{"formula": "Hf2BiNaO6", "sg": "R3", "case": "neutral interstitial H atom (H_i), 40-atom supercell, referenced to the pure elements", "xc": "PBEsol", "defect formation energy [eV]": 1.42}
{"formula": "Hg6SeTe5", "sg": "Pm", "case": "neutral H interstitial, 24-atom cell, from the pure elements", "xc": "r2SCAN", "remark": "doubtful", "defect formation energy [eV]": 0.96}
{"formula": "TiPd6Bi", "sg": "P4/mmm", "case": "neutral Pd vacancy (next to 2 Bi, 8 Pd and 2 Ti), 32-atom cell, from the pure elements", "xc": "rev-vdW-DF2", "remark": "doubtful: it includes the strain energy of another functional's geometry", "defect formation energy [eV]": 1.34}
{"formula": "La2TiIr3Si4", "sg": "P-4m2", "case": "neutral Si vacancy (site 3 of 3), 30-atom cell, from the pure elements", "xc": "r2SCAN+SOC", "remark": "doubtful: it includes the strain energy of another functional's geometry", "defect formation energy [eV]": 2.72}
{"formula": "La8Si5As", "sg": "I-4", "case": "neutral La vacancy (V_La) (site 2 of 2), 28-atom supercell, referenced to the pure elements", "xc": "PBEsol", "defect formation energy [eV]": 3.04}
{"formula": "Zn4Pt2Rh", "sg": "I4/mmm", "case": "neutral native Pt interstitial (Pt_i), 28-atom supercell, referenced to the pure elements", "xc": "PET-OMat-S (machine-learned potential)", "remark": "doubtful: it relaxed to a cell whose proportions differ from the given one's by over 8%", "defect formation energy [eV]": -0.64}
{"formula": "Al6PdGe2", "sg": "P31m", "case": "neutral Ge vacancy (V_Ge), 27-atom supercell, referenced to the pure elements", "xc": "r2SCAN", "defect formation energy [eV]": 0.37}
{"formula": "Ag3SiTe4", "sg": "Pmn21", "case": "neutral Ag vacancy (site 1 of 2), 32-atom cell, from the pure elements", "xc": "PBEsol", "defect formation energy [eV]": 0.70}
{"formula": "Sn2GeSi", "sg": "Ama2", "case": "neutral Ge vacancy (V_Ge), 32-atom supercell, referenced to the pure elements", "xc": "MACE-MPA-0 (machine-learned potential)", "defect formation energy [eV]": -0.08}
{"formula": "AlGa4Sb5", "sg": "I-4", "case": "neutral Sb vacancy (V_Sb) (next to 4 Ga), 30-atom supercell, referenced to the pure elements", "xc": "PBEsol+D3(BJ)", "remark": "doubtful: it includes the strain energy of another functional's geometry", "defect formation energy [eV]": 3.29}
{"formula": "AlCo6Ge", "sg": "P4/mmm", "case": "neutral Co vacancy (V_Co) (site 3 of 3), 32-atom supercell, referenced to the pure elements", "xc": "PBEsol", "defect formation energy [eV]": 0.57}
{"formula": "Ga5ZnO8", "sg": "I-4m2", "case": "neutral Ga vacancy (V_Ga) (4-fold site), 28-atom supercell, referenced to the pure elements", "xc": "LDA", "remark": "doubtful: it includes the strain energy of another functional's geometry", "defect formation energy [eV]": 2.23}
{"formula": "InAu2Ti3", "sg": "P4/mmm", "case": "neutral native In interstitial (In_i), 24-atom supercell, referenced to the pure elements", "xc": "AM05", "remark": "doubtful: it includes the strain energy of another functional's geometry", "defect formation energy [eV]": 3.45}
{"formula": "Al8CuPt2Ir", "sg": "C222", "case": "neutral Pt vacancy (V_Pt) (next to 8 Al and 2 Cu), 36-atom supercell, referenced to the pure elements", "xc": "r2SCAN", "defect formation energy [eV]": 2.87}
{"formula": "Ru7Hf4Si6", "sg": "Im-3m", "case": "neutral Hf vacancy (V_Hf), 34-atom supercell, referenced to the pure elements", "xc": "vdW-DF2", "defect formation energy [eV]": 3.20}
{"formula": "Cu4Sc3Y", "sg": "P4/mmm", "case": "neutral Sc vacancy (V_Sc) (site 3 of 3), 32-atom supercell, referenced to the pure elements", "xc": "PET-MAD-S 1.6 (machine-learned potential)", "defect formation energy [eV]": 2.87}